r²SCAN gives Mn<sub>2</sub>Pt<sub>3</sub>Zn in P4/mmm an E<sub>f</sub> of -0.72 eV per atom.

r²SCAN predicts that InAl<sub>4</sub>S<sub>7</sub> in Pmn2<sub>1</sub> has an E<sub>f</sub> of -1.09 eV per atom.

r2SCAN+rVV10 predicts that Na<sub>4</sub>Y<sub>3</sub>PaSe<sub>8</sub> in R-3m has an E<sub>f</sub> of -1.85 eV per atom.

r²SCAN predicts that KMn<sub>5</sub>Se<sub>8</sub> in C2/m has an E<sub>f</sub> of -0.86 eV per atom.

r²SCAN predicts that BaAgAu<sub>4</sub>Sn<sub>2</sub> in R-3m has an E<sub>f</sub> of -0.34 eV per atom.

r²SCAN predicts that Zr<sub>10</sub>NiSnSb<sub>4</sub> in I422 has an E<sub>f</sub> of -0.70 eV per atom.

r²SCAN gives VIrAl<sub>2</sub> in P4/mmm an E<sub>f</sub> of -0.64 eV per atom.

r²SCAN predicts that La<sub>4</sub>Ce<sub>3</sub>NdN<sub>8</sub> in R-3m has an E<sub>f</sub> of -1.60 eV per atom.

r2SCAN+rVV10 gives TaNi<sub>2</sub>Se<sub>6</sub> in C2/m an E<sub>f</sub> of -0.48 eV per atom.

r²SCAN predicts that Li<sub>2</sub>Mg<sub>2</sub>RuPdSn<sub>2</sub> in P-4m2 has an E<sub>f</sub> of -0.43 eV per atom.

r²SCAN predicts that SrRuRhP2 in I-4m2 has an E<sub>f</sub> of -1.09 eV per atom.

r²SCAN gives RhPt<sub>3</sub>B in Immm an E<sub>f</sub> of -0.13 eV per atom.

r²SCAN predicts that ZrCo2Cu in P4/mmm has an E<sub>f</sub> of -0.03 eV per atom.

r²SCAN predicts that Ca<sub>2</sub>Pt<sub>4</sub>Ge<sub>3</sub>Bi in P-4m2 has an E<sub>f</sub> of -0.71 eV per atom.

r2SCAN+rVV10 gives NiMnTeS in R3m an E<sub>f</sub> of -0.53 eV per atom.

r²SCAN gives Ni<sub>3</sub>S in C2/m an E<sub>f</sub> of -0.16 eV per atom.